Simulation summary

At the HSE06 hybrid DFT level, a silver dopant on a carbon site (Ag_C) in silicon carbodiimide nitride (space group Aea2, #41) shows a distance from the Ag atom to its nearest neighbour, N (charge +1) of 2.03 Å, a displacement of the Ag atom from the lattice site (charge +1) of 1.37 Å, a distance from the Ag atom to its nearest neighbour, N (charge 0) of 1.99 Å, a displacement of the Ag atom from the lattice site (charge 0) of 1.21 Å, a distance from the Ag atom to its nearest neighbour, N (charge -1) of 1.87 Å and a displacement of the Ag atom from the lattice site (charge -1) of 0.73 Å.

According to HSE06 hybrid DFT, a silver dopant on a tantalum site (Ag_Ta) in tantalum(V) nitride (space group Cmcm, #63) (8f site, 6-fold N coordination, ⟨d⟩ = 2.09 Å) has a distance from the Ag atom to its nearest neighbour, N (charge -4) of 2.03 Å and a displacement of the Ag atom from the lattice site (charge -4) of 0.82 Å.